Simulation summary

Crystal	Symmetry	System	Theory	Result
Pt7Ag	Fm-3m	-	DFT (r2SCAN)	G 71 GPa; modulus of elasticity 195 GPa
NiRh2S4(1 1 0) slab	Fd-3m	slab: large	RPBE	DFT-RPBE adsorption energy E_ads of S 0.03 eV